Simulation summary

trigonal TaCrC (#156); MACE-MPA-0 (machine-learned potential); lowest zone-centre optic mode frequency (negative when imaginary): 152.6 1/cm
tetragonal LaScPt2Zn (#119), under biaxial strain of +3% in the (001) plane; AM05; lowest zone-centre optic mode frequency (negative when imaginary): 75.80 1/cm
tetragonal Y3Fe2Cd (#123), same cell size and shape as Y3Fe2Zn; r2SCAN (remark: doubtful: it relaxed to a cell whose proportions differ from the given one's by over 8%); lowest zone-centre optic mode frequency (negative when imaginary): 55.19 1/cm
Nb5Mo3 (P4/mmm); HSE06; lowest zone-centre optic mode frequency (negative when imaginary): 44.58 1/cm
tetragonal TiSiO4 (titanium orthosilicate) (#88); r2SCAN; lowest zone-centre optic mode frequency (negative when imaginary): 223.4 1/cm; average high-frequency dielectric constant: 5.606; mean long-wavelength refractive index: 2.368; linear birefringence (e-ray index minus o-ray index): -0.040
BaCuGa (P-6m2), on the lattice of BaPdGa; PBEsol; lowest zone-centre optic mode frequency (negative when imaginary): 88.74 1/cm; phonon-limited basal-plane resistivity at room temperature: 55.02 μΩ cm; 300 K lattice-scattering resistivity along c: 72.44 μΩ cm; electron-phonon mass enhancement parameter λ: 0.879; mean free path of electrons at room temperature: 3.147 nm
monoclinic ordered Cs0.5Rb0.5BiS2 (#5), shear strain of +1.2% between the [100] and [010] directions; PET-OMat-S (machine-learned potential); lowest zone-centre optic mode frequency (negative when imaginary): 35.28 1/cm
rhombohedral Mg3InGe8 (#166); r2SCAN; lowest zone-centre optic mode frequency (negative when imaginary): 39.14 1/cm
tetragonal KAgO (#129); PBEsol; lowest zone-centre optic mode frequency (negative when imaginary): -122.6 1/cm
tetragonal SrMg2PtIn (#107); PBEsol; lowest zone-centre optic mode frequency (negative when imaginary): 70.39 1/cm; phonon-limited basal-plane resistivity at room temperature: 17.00 μΩ cm; 300 K lattice-scattering resistivity along c: 11.49 μΩ cm; electron-phonon mass enhancement parameter λ: 0.376; mean free path of electrons at room temperature: 8.863 nm
tetragonal Ti3MoRh2 (#123); PBEsol; lowest zone-centre optic mode frequency (negative when imaginary): 89.07 1/cm; phonon-limited basal-plane resistivity at room temperature: 25.22 μΩ cm; 300 K lattice-scattering resistivity along c: 41.85 μΩ cm; electron-phonon mass enhancement parameter λ: 0.425; mean free path of electrons at room temperature: 5.422 nm
triclinic ordered Mg0.5Hg0.5PbAs1.5P0.5 (#1); r2SCAN; lowest zone-centre optic mode frequency (negative when imaginary): 33.78 1/cm
Ti2SiGeO8 (I-4m2), on the lattice of Hf2SiGeO8; HISS; lowest zone-centre optic mode frequency (negative when imaginary): -135.7 1/cm
tetragonal Zn2GeTe4 (#121), ε_[100] = -1.5%, uniaxial; r2SCAN; lowest zone-centre optic mode frequency (negative when imaginary): 56.27 1/cm
tetragonal EuZn2GaSi (#107); HSE06; lowest zone-centre optic mode frequency (negative when imaginary): 88.37 1/cm
rhombohedral TiAs2S6 (#146); PET-OMAD-S+D3(BJ) (machine-learned potential); lowest zone-centre optic mode frequency (negative when imaginary): 73.93 1/cm